amorphous In-Ga-Zn oxide (In:Ga:Zn = 1:4:1), Zn atom (neighbours O at 1.89, 1.95, 2.07, 2.21 and 2.43 Å; H at 2.04 Å; nearest metal Ga at 2.81 Å; 2.04 Å from the defect) at interstitial H (charge 0; as H on metal; nearest metals Zn at 2.0 Å, Ga at 2.1 Å, Ga at 2.6 Å, Ga at 2.9 Å and Ga at 3.2 Å) by LAK on r2SCAN geometries (remark: a learned potential made the glass; this form is never the stable one in HSE06) => spin-up minus spin-down s-electron count in the atomic PAW sphere -0.007 electrons, p component of the local spin magnetization in the PAW sphere 0.003 electrons, net spin of d character in the atom's projector augmented-wave sphere 0.038 electrons
pristine NiSi(010) in the Pnma setting with b as the smallest lattice parameter, surface Ni atom (bonded to 4 Si, and to C and Al of the adsorbate; 0.3 Å above the adsorbate-free surface's top heavy atom) beside intact adsorbed AlMe2Cl, coverage 0.89 per nm² by r2SCAN on r2SCAN+rVV10 geometries (remark: the thin slab distorts; the surface is metastable, as it has a lower form; at best metastable, as a reacted form is lower) => Ni Bader charge (ground state) -0.41 e, Q<sub>Bader</sub> of Ni (final state, incl. core-hole charge) -0.02 e
the gas-phase dissociative ionization e⁻ + HfH2F → HfH2⁺ + F + 2 e⁻ by r2SCAN-D4//ωB97X-D3(BJ) (remark: not checked against measurements; a structure keeps a stray imaginary mode) => thermochemical threshold E<sub>th</sub>(0 K) 14.26 eV
InGaZnO4 [P2/m], Zn on In's site, Ga and Zn ordered in rows, charge 0, spin 1/2, on the In site with 6 O at a mean 2.19 Å, about C2h symmetry, nucleus: In with 6 O at 2.16 to 2.23 Å, 2.18 Å from the atom with the most spin, mean of 2 alike by r2SCAN on HSE06 geometries (remark: the isotropic part lacks core polarization) => ¹¹⁵In isotropic hyperfine constant -51.8 MHz, axial hyperfine parameter b for indium-115 (with A∥ = a + 2b) 0.78 MHz
the reaction Co(Me-amd)* → Co(CH3NC(CH3)NCH2)* + H* on Co/Si-terminated CoSi2(110), Me-amd: N,N'-dimethylacetamidinate by harmonic transition-state theory on rev-vdW-DF2 (remark: this method missed its lab check on barriers) => log10(k<sub>f</sub>/s⁻¹) at 200 °C 5.6, log10(k<sub>f</sub>/s⁻¹) at 300 °C 6.9, log10(k<sub>f</sub>/s⁻¹) at 400 °C 7.8, log10 of the site-normalized backward rate constant in s⁻¹ at unit coverages, 300 °C 7.0
ordered Hf<sub>0.5</sub>Zr<sub>0.5</sub>O<sub>2</sub> [Pc], vacancy–nitrogen complex (V<sub>O</sub>–N<sub>O</sub>), polar orthorhombic phase, Hf and Zr in alternate (001) planes, charge 0, spin 1/2, on the O site with 1 Hf and 2 Zr at a mean 2.11 Å and the O site with 2 Hf and 2 Zr at a mean 2.19 Å, about C1 symmetry, nucleus: O with 2 Zr at 2.14 to 2.16 Å and 2 Hf at 2.14 to 2.28 Å, 2.16 Å from the atom with the most spin by DD-PBE0 on HSE06 geometries => Fermi contact hyperfine coupling a<sub>iso</sub> of ¹⁷O -14.9 MHz, ¹⁷O dipolar hyperfine coupling T (A∥ = a<sub>iso</sub> + 2T) -2.12 MHz, ¹⁷O NQCC -1.18 MHz, integrated spin magnetization in the atom's Voronoi volume 0.015 electrons
a-HfO<sub>2</sub> (6.7 OH/nm²), reaction [C2H5O]* + Ru(EtCp)2 → EtCp* + [C2H5O]Ru(EtCp) (Ru(EtCp)2 = bis(ethylcyclopentadienyl)ruthenium) at a full inhibitor layer of ethanol (bound by EtOH + OH* → C2H5O* + H2O; 5.9 per nm²), 1.19 nm² cell, gas at 10 Pa by transition-state theory on HSE06-D3(BJ)//r2SCAN+rVV10 (remark: not checked against measurements; an inhibitor lifts off the surface, over an unknown barrier; from a constrained structure, not a true saddle; one patch of a glass that a learned potential made; with estimated vibrations) => Arrhenius activation energy of the reaction from the adsorbed state at 250 °C 5.16 eV, log k (base 10, k in s⁻¹) for the surface reaction from the adsorbed state at 250 °C -37.3, log10 of the reaction probability per surface collision at 250 °C -48.3
BAs [F-43m], Tl on B's site at the coherent twin boundary on (111), a rotation twin, charge 0 by HSE06 on r2SCAN geometries (VASP) (remark: not checked against measurements) => E<sub>seg</sub> at the site nearest the fault plane, negative for binding -0.178 eV